Crystal  Space group  Functional  Density of states within about 0.4 eV of the Fermi level [states/eV per atom]
Ag2CuSbSe4  Pmm2  LDA  0.565